1. Ru2Ni2Sr2Si3Ge (space group C2), biaxially strained by -0.75% in the (001) plane: r2SCAN+rVV10 average DOS within approximately ±0.2 eV of the Fermi level 0.346 states/eV per atom, strain energy per atom 1.258 meV per atom, mean in-plane normal stress in the tension-positive convention -1.578 GPa
2. Ir5Al3 (space group Cmmm), on the lattice of Pt5Al3: DFT-HSE06 average DOS within approximately ±0.2 eV of the Fermi level 0.578 states/eV per atom